| compound | space group | case | functional | remark | result |
|---|---|---|---|---|---|
| V₁₅Ru | Pm3̄m, No. 221 | neutral interstitial carbon atom, 32-atom host supercell, Ru-rich regime | HSE06 | doubtful: it includes the strain energy of another functional's geometry | E_form -1.54 eV |
| Ba₂Ca₃Ag₂ | C2/m, No. 12 | - | rev-vdW-DF2 | doubtful: it relaxed to a cell whose proportions differ from the given one's by over 8% | lowest ω_opt(Γ) (< 0 if imaginary) 46.61 cm⁻¹ |
| Sc₂FePt | Fm3̄m, No. 225 | neutral vacancy on the iron sublattice, 32 atoms/cell | HSE06 | doubtful | net μ_spin per cell 3.095 μB |
| TiNi₄Cu₃ | Fmmm, No. 69 | tantalum replacing titanium, on 1 of 4 sublattice sites | r2SCAN | - | density of states within about 0.4 eV of the Fermi energy 0.600 states/eV per atom |
| PuIn | P4/mmm, No. 123 | - | HISS | - | magnetic moment per atom 2.81 μB/atom |
| (110)-oriented Zr₅Ru₄Ni surface | P4/mmm, No. 123 | 9.1 Å slab | LDA | doubtful: it includes the strain energy of another functional's geometry | γ_surf 2.37 J m⁻² |
| (112̄0)-oriented CoPd₂Ni surface | R3m, No. 160 | 4.0 Å slab | LDA | - | density of states within about 0.2 eV of the Fermi energy 1.692 states/eV per atom; spin polarisation of the electronic states near the Fermi level -77.93 %; maximum atom-resolved spin moment 2.061 μB |
| YAlN₂ | P4̄m2, No. 115 | neutral vacancy on the yttrium sublattice, 32-atom cell, chemical potentials of the pure elements | HSE06 | - | E_form 7.32 eV |
| V₃Al | Pm3̄n, No. 223 | tin replacing aluminum, on 1 of 8 sublattice sites | HSE12s | - | density of states within about 0.4 eV of the Fermi energy 0.992 states/eV per atom |
| ordered AlAs₀.₈₇₅Sb₀.₁₂₅ | Cm, No. 8 | - | DD-RSH-CAM | - | calculated largest spacing between adjacent energy levels near the Fermi level 1.673 eV; calculated occupied-unoccupied gap 1.673 eV |
| Ag2TcI6 | R-3 | Bi substituting for Tc, 1 in 4 | rVV10 | - | density of states within about 0.4 eV of the Fermi energy 0.833 states/eV per atom |
| Ta2Nb2MoP5 | P-6m2 | Hf substituting for Ta, 1 in 6 | r2SCAN-L | - | density of states within about 0.4 eV of the Fermi energy 0.301 states/eV per atom |
| (101̄0)-oriented TiNb₂Mo₄Al surface | R3̄m, No. 166 | 6.5 Å slab | r2SCAN | - | work function φ 3.98 eV |
| (100)-oriented Ti₂Pt₂Pd surface | P4/mbm, No. 127 | 7.3 Å slab | r2SCAN | - | average nearest-neighbor distance ⟨dNN⟩ 2.594 angstrom; extent of the slab's atomic coordinates along the surface normal 5.919 angstrom; minimum atomic pair distance r_min 2.572 angstrom |
| ordered CdS₀.₅Se₀.₅ | P4̄m2, No. 115 | phosphorus replacing selenium, on 1 of 8 sublattice sites | LDA | doubtful | net μ_spin per cell 0.327 μB; maximum atom-resolved spin moment 0.163 μB |
| Cd₄HgSTe₄ | R3m, No. 160 | - | HSE06 | - | calculated E_gap 0.72 eV |
| Er2Si2O7 | C2/m | - | PBEsol+SOC | - | calculated E_gap 0.45 eV |
| KCoCl3 | - | (10-10) film, about 12 Å thick (on the ordered crystal's own axes), with Rb for the outermost K | r2SCAN | - | magnetic moment per atom 0.60 μB/atom |
| YRh₄Ga₂Al | R3̄m, No. 166 | neutral vacancy on the rhodium sublattice (14-fold site), 32 atoms/cell | SOGGA | - | density of states within about 0.4 eV of the Fermi energy 0.355 states/eV per atom |
| Mg₄GaSn | - | thin (101)-oriented layer, ~11 Å thick ({111} of the parent cubic lattice), outermost Mg replaced by Li | MS1 | - | work function φ 3.54 eV |
| V₂O₃F₃ | P1, No. 1 | molybdenum replacing vanadium (site 1 of 4), on 1 of 12 sublattice sites | PBEsol | - | net μ_spin per cell 7 μB; maximum atom-resolved spin moment 0.698 μB |
| niobium monosulfide | P3̄m1, No. 164 | - | SCAN+rVV10 | - | density of states within about 0.4 eV of the Fermi energy 0.579 states/eV per atom |
| PuNiC2 | Amm2 | (010) surface, 9.0 Å film | PET-OMat-S (machine-learned potential) | - | γ_surf 1.86 J m⁻² |
| rock-salt BaO | Fm-3m | H substituting for O, 1 in 16 | HSE06 | doubtful | net μ_spin per cell 0.250 μB; maximum atom-resolved spin moment 0.003 μB |